| Compound | Space group | Functional | Deformation potential Ξ of the conduction band [eV] |
|---|---|---|---|
| Te$_{2}$O$_{5}$ | P2$_{1}$ | strained cells' levels (r2SCAN, without spin-orbit coupling) | 5.1 |